Task: estimate the r2SCAN result for Be4 Na1 P3 [P-3m1].
Answer: crystallographic density D_x 2.16 g/cm3, energy above the lowest-energy combination of other phases 29 meV/atom and atomization energy per atom 3.70 eV/atom

Task: estimate the r2SCAN+rVV10 result for Ge1 Mn4 Rh5 [R-3m].
Answer: cell volume per atom 13.8 Å³/atom

Task: estimate the r2SCAN result for F1 O5 Rb1 Ru2 [I41md].
Answer: cell volume per atom 14.6 Å³/atom

Task: estimate the r2SCAN result for Pt1 Rh1 Si1 [Pnma] (ISPIN = 1).
Answer: rigidity modulus 52 GPa and E 146 GPa

Task: estimate the r2SCAN+U+rVV10 result for CoWI5 [Cmme].
Answer: calculated minimum vertical gap between the valence and conduction bands 2.28 eV

Task: estimate the r2SCAN result for TiP-type HfAs.
Answer: crystallographic density D_x 10.65 g/cm3, energy above the lowest-energy combination of other phases -192 meV/atom, atomization energy per atom 5.77 eV/atom and DOS at the Fermi level 0.29 per eV per atom

Task: estimate the r2SCAN+U result for Ba4Fe4O9 [Pmmm].
Answer: crystallographic density D_x 5.88 g/cm3 and DOS at the Fermi level 0.04 per eV per atom

Q: What does r2SCAN give for nickel trifluoride [R-3]?
A: The crystallographic density D_x is 4.52 g/cm3 and the atomization energy per atom is 3.77 eV/atom.

Task: estimate the HSEsol result for strontium nitride fluoride [Fd-3m].
Answer: calculated minimum vertical gap between the valence and conduction bands 2.49 eV, crystallographic density D_x 4.73 g/cm3 and energy above the lowest-energy combination of other phases -44 meV/atom

Q: What does r2SCAN+rVV10 give for Ni1 Se1 Ta3 [P4/nmm]?
A: The heat of formation is -0.37 eV/atom.

Task: estimate the GW (G₀W₀@r2SCAN) result for Br6 In2 Ti1 [P-31m] (start: r²SCAN).
Answer: calculated band gap 1.30 eV

Q: What does r2SCAN give for chlorine pentafluoride [Cmc21]?
A: The heat of formation is -0.67 eV/atom.

In the lab, NaBF4 (Cmcm) shows a density of 2.47 g/cm³ (293.15 K).
Task: estimate the PBE result for NaBF4 [P3121].
Answer: crystallographic density D_x 2.34 g/cm3, energy above the lowest-energy combination of other phases 14 meV/atom and atomization energy per atom 4.93 eV/atom

Q: What does r2SCAN+rVV10 give for Cl6 Tc1 V1 [P31c]?
A: The net magnetization is 0.00 μB/atom.

In the lab, Na3As (P63/mmc) shows a density of 2.37 g/cm³ (X-ray density).
Q: What does r2SCAN give for sodium arsenide [P63/mmc]?
A: The crystallographic density D_x is 2.42 g/cm3, the energy above the lowest-energy combination of other phases is -255 meV/atom and the atomization energy per atom is 2.08 eV/atom.

Q: What does r2SCAN+D4 give for Br1 Cl2 P1 [P-1]?
A: The net magnetization is 0.00 μB/atom.